Computed values

gas-phase DEA channel NbO(NH2)2 + e⁻ → NbO(NH2)⁻ + NH2; B2GP-PLYP-D3(BJ)//ωB97X-D3(BJ) (remark: not checked against measurements; a ground state's spin is unsure); minimum energy thermochemically required for the reaction at 0 K 3.66 eV
the gas-phase dissociative ionization e⁻ + CH3C≡CH → CH2C≡CH⁺ + H + 2 e⁻, parent molecule: propyne; B2GP-PLYP-D3(BJ)//ωB97X-D3(BJ) (remark: this method's mean absolute error is over its lab check's limit); minimum energy thermochemically required for the reaction at 0 K 12.41 eV
gas-phase reaction e + AlCl2(NCO) → NCO⁺ + AlCl2 + 2e; CCSD(T)//ωB97X-D3(BJ) (remark: not checked against measurements); minimum energy thermochemically required for the reaction at 0 K 16.90 eV
dissociative electron ionisation of an isolated CHFCl molecule into CFCl⁺, atomic hydrogen and 2 outgoing electrons; CCSD(T)//ωB97X-D3(BJ) (remark: not checked against measurements); minimum energy thermochemically required for the reaction at 0 K 13.33 eV
gas-phase dissociative electron attachment e⁻ + ZnEt2(OH2) → ZnEt(OH2)⁻ (as loosely held pieces) + C2H5; ωB97M-V//ωB97X-D3(BJ) (remark: not checked against measurements); minimum energy thermochemically required for the reaction at 0 K 1.80 eV
gas-phase DEA pathway from SiCl3(O2CH) to the fragment anion O2CH⁻ and its neutral counterpart SiCl3; r²SCAN-D4//ωB97X-D3(BJ) (remark: not checked against measurements); minimum energy thermochemically required for the reaction at 0 K 1.35 eV
gas-phase ion-pair formation e⁻ + i-C3F7 → C3F6⁺ + F⁻ + e⁻, parent molecule: heptafluoroisopropyl radical; B2GP-PLYP-D3(BJ)//ωB97X-D3(BJ) (remark: not checked against measurements); minimum energy thermochemically required for the reaction at 0 K 9.83 eV
the gas-phase dissociative ionization e⁻ + TiCl(OH)2 → TiCl(OH)⁺ + OH + 2 e⁻; CCSD(T)//ωB97X-D3(BJ) (remark: not checked against measurements); minimum energy thermochemically required for the reaction at 0 K 12.66 eV
gas-phase dissociative ionization e⁻ + InMe3(NCMe) → InMe2(NCMe)⁺ + CH3 + 2 e⁻, NCMe: acetonitrile; ωB97M-V//ωB97X-D3(BJ) (remark: not checked against measurements); minimum energy thermochemically required for the reaction at 0 K 7.61 eV
electron-impact cracking of Ru(C4H6)(CO) gas to Ru(C4H6)⁺ + CO + 2e⁻, ligand: butadiene; r²SCAN-D4//ωB97X-D3(BJ) (remark: not checked against measurements); minimum energy thermochemically required for the reaction at 0 K 8.96 eV
gas-phase dissociative electron attachment e⁻ + borazine → H5B3N3⁻ (SMILES [B]1NBNBN1) + H; r²SCAN-D4//ωB97X-D3(BJ) (remark: not checked against measurements); minimum energy thermochemically required for the reaction at 0 K 4.34 eV
gas-phase DEA channel CoF(CO) + e⁻ → CoF⁻ + CO; CCSD(T)//ωB97X-D3(BJ) (remark: not checked against measurements); minimum energy thermochemically required for the reaction at 0 K 0.47 eV
gas-phase dissociative ionization e⁻ + GaMe(NMe2) → GaMe⁺ + NMe2 + 2 e⁻; CCSD(T)//ωB97X-D3(BJ) (remark: not checked against measurements); minimum energy thermochemically required for the reaction at 0 K 9.50 eV
electron-impact cracking of PtO(OH) gas to PtO⁺ + OH + 2e⁻; CCSD(T)//ωB97X-D3(BJ) (remark: not checked against measurements; some of this molecule's thresholds have a large triples correction; spin-contaminated); minimum energy thermochemically required for the reaction at 0 K 13.40 eV
the gas-phase ion-pair formation e⁻ + WO2Et2 → W(O)Et2⁺ (rearranged) + O⁻ + e⁻; r²SCAN-D4//ωB97X-D3(BJ) (remark: not checked against measurements); minimum energy thermochemically required for the reaction at 0 K 12.67 eV
electron-impact cracking of HfF(NH2) gas to HfF⁺ + NH2 + 2e⁻; PBE0-D3(BJ)//ωB97X-D3(BJ) (remark: not checked against measurements; the spin-orbit correction may lower a closed shell slightly too much); minimum energy thermochemically required for the reaction at 0 K 11.44 eV
gas-phase reaction e + SnCl(NH2)2 → NH2⁺ + SnCl(NH2) + 2e; ωB97M-V//ωB97X-D3(BJ) (remark: not checked against measurements); minimum energy thermochemically required for the reaction at 0 K 12.28 eV
gas-phase dissociative ionization e⁻ + SnCl(NMe2)2 → Sn(NMe2)2⁺ + Cl + 2 e⁻; r²SCAN-D4//ωB97X-D3(BJ) (remark: not checked against measurements); minimum energy thermochemically required for the reaction at 0 K 9.44 eV
H⁺ fragment ion production via e⁻ + Si2HCl5 → Si(SiCl3)Cl2 + H⁺ + 2e⁻ in the gas phase, parent molecule: pentachlorodisilane; r²SCAN-D4//ωB97X-D3(BJ) (remark: not checked against measurements); minimum energy thermochemically required for the reaction at 0 K 17.14 eV
gas-phase dissociative ionization e⁻ + InMe3(py) → InMe3⁺ + pyridine + 2 e⁻, py: pyridine; r²SCAN-D4//ωB97X-D3(BJ) (remark: not checked against measurements); minimum energy thermochemically required for the reaction at 0 K 8.53 eV
the gas-phase dissociative ionization e⁻ + AlCl(OtBu) → AlCl + OtBu⁺ (rearranged) + 2 e⁻; CCSD(T)//ωB97X-D3(BJ) (remark: not checked against measurements); minimum energy thermochemically required for the reaction at 0 K 8.89 eV
gas-phase dissociative ionization e⁻ + SnH3(NHtBu) → SnH2(NHtBu) + H⁺ + 2 e⁻; PBE0-D3(BJ)//ωB97X-D3(BJ) (remark: not checked against measurements); minimum energy thermochemically required for the reaction at 0 K 16.53 eV
electron-impact cracking of HfF4(CO) gas to HfF4⁺ + CO + 2e⁻; r²SCAN-D4//ωB97X-D3(BJ) (remark: not checked against measurements); minimum energy thermochemically required for the reaction at 0 K 14.04 eV
gas-phase dissociative electron attachment e⁻ + AlMe3(NH3) → AlMe3⁻ + NH3; CCSD(T)//ωB97X-D3(BJ) (remark: not checked against measurements); minimum energy thermochemically required for the reaction at 0 K 1.02 eV
gas-phase dissociative ionization e⁻ + YCl3(NHMe2) → YCl2(NHMe2)⁺ + Cl + 2 e⁻; B2GP-PLYP-D3(BJ)//ωB97X-D3(BJ) (remark: not checked against measurements); minimum energy thermochemically required for the reaction at 0 K 11.16 eV
gas-phase ion-pair formation e⁻ + NiCl2(cod) → NiCl(cod)⁺ + Cl⁻ + e⁻, cod: 1,5-cyclooctadiene; B2GP-PLYP-D3(BJ)//ωB97X-D3(BJ) (remark: not checked against measurements; a ground state's spin is unsure); minimum energy thermochemically required for the reaction at 0 K 6.52 eV
O⁺ fragment ion production via e⁻ + MoO2 → MoO + O⁺ + 2e⁻ in the gas phase; PBE0-D3(BJ)//ωB97X-D3(BJ) (remark: not checked against measurements); minimum energy thermochemically required for the reaction at 0 K 19.99 eV
gas-phase dissociative electron attachment e⁻ + ZnCl(acac) → Zn(acac) + Cl⁻, acac: acetylacetonato; B2GP-PLYP-D3(BJ)//ωB97X-D3(BJ) (remark: not checked against measurements); minimum energy thermochemically required for the reaction at 0 K 1.03 eV
the gas-phase ion-pair formation e⁻ + Co(O)H → CoH⁺ + O⁻ + e⁻; r²SCAN-D4//ωB97X-D3(BJ) (remark: not checked against measurements); minimum energy thermochemically required for the reaction at 0 K 11.12 eV
gas-phase dissociative ionization e⁻ + MgCpBr → MgCp⁺ + Br + 2 e⁻; PBE0-D3(BJ)//ωB97X-D3(BJ) (remark: not checked against measurements); minimum energy thermochemically required for the reaction at 0 K 10.82 eV
the gas-phase dissociative electron attachment e⁻ + ZnCl2(thf) → ZnCl2⁻ + THF, thf: tetrahydrofuran; B2GP-PLYP-D3(BJ)//ωB97X-D3(BJ) (remark: not checked against measurements); minimum energy thermochemically required for the reaction at 0 K -0.24 eV
dissociation of an isolated Se(CF3)Cl molecule into Se(CF3) and Cl⁻ upon capture of a free electron; r²SCAN-D4//ωB97X-D3(BJ) (remark: not checked against measurements); minimum energy thermochemically required for the reaction at 0 K -0.94 eV